DFT results

crystal	case	functional	remark	ε_∞ (mean)
polar orthorhombic (Pca21) HfO2 with La on 3.12% of the cation sites and P on 3.12% of the cation sites	stress-free, one quasi-random Hf30LaPO64 cell	DFT-HSE06	not checked against measurements	4.35